DFT results

| compound | case | method | remark | ¹¹⁵In NMR quadrupolar coupling parameter C_Q [MHz] |
|---|---|---|---|---|
| amorphous phase of InGaZnO$_{4}$ (3 K/ps quench) | In atom (bonded to 5 O; 3.27 Å from the defect) at interstitial H (charge -1; as H on metal; nearest metals Zn at 1.6 Å, Zn at 1.7 Å, Ga at 2.7 Å, In at 2.9 Å and In at 3.3 Å) | LAK on r2SCAN geometries | such values missed their lab check, which had only other elements; a learned potential made the glass; usually not the lowest form at this charge | -234 |